First-principles data

Task: estimate the GW (G0W0 from r2SCAN) result for InGa7Te3Se5 (P3m1) (+3% biaxial strain in the (0001) plane).
Answer: calculated Eg^dir 0.779 eV

Task: estimate the SOGGA result for cubic Ca1 O8 Sr1 Y4 (F4̄3m, #216) ((001) plane strained biaxially by -2.4%, remaining dimensions unchanged).
Answer: calculated Eg^dir 4.248 eV

Q: What does evGW0@r2SCAN give for Mg3BN3 (P4/mmm)?
A: The calculated Eg^dir is 2.204 eV.

Q: What does DD-RSH-CAM give for CaB2O3F2 (P31m) (on the lattice of SrB2O3F2)?
A: The calculated Eg^dir is 10.87 eV.